When Ba3SrAg (space group Pm-3m) is calculated with DFT (PBEsol), the formation energy per atom is -0.04 eV/atom. When the Mo(Nb) defect in Nb3In (space group Pm-3n) (1 in 24) is calculated with PET-OMat-S (machine-learned potential), the substitutional energy is 0.13 eV.